With PBEsol + SOC + Landauer transport, we obtain for the carbon-containing Σ = 13 (431)[-111] symmetrical tilt boundary in body-centred cubic W (interstitial, 3.91 solute atoms per nm²) (remark: the same calculation in r2SCAN missed its lab check on pure metals' clean boundaries; the solute changed the boundary's structure; the functionals differ widely on the added resistance; may not be converged) an increase in resistance-area product over the clean boundary of 0.080 fΩ m², an AR of 1.62 fΩ m², a mean electron reflection probability of 55.5 % and a Landauer conductance per unit area of 0.3419 ×10¹⁵ S/m². Calculations on Ta in the Σ19 (331)[1-10] symmetrical tilt grain boundary of fcc Cu (substituting for Cu, 3.59 solute atoms per nm²) with r2SCAN + Landauer transport (remark: this method missed its lab check on pure metals' clean boundaries; may not be converged) yield an increase in resistance-area product over the clean boundary of 0.342 fΩ m², an AR of 0.596 fΩ m², a mean electron reflection probability of 40.8 % and a Landauer conductance per unit area of 0.6848 ×10¹⁵ S/m². Calculations on Mg at the Σ5 (310)[001] symmetric tilt grain boundary in fcc Ir (substituting for Ir, 4.28 solute atoms per nm²) with PBEsol + SOC + Landauer transport (remark: the same calculation in r2SCAN missed its lab check on pure metals' clean boundaries; the solute changed the boundary's structure; may not be converged) yield an increase in resistance-area product over the clean boundary of -0.038 fΩ m², an AR of 0.788 fΩ m², a mean electron reflection probability of 60.6 % and a Landauer conductance per unit area of 0.7689 ×10¹⁵ S/m².